{"formula": "In3PtZr4", "sg": "No. 123", "xc": "PBEsol", "heat of formation [eV atom⁻¹]": -0.53}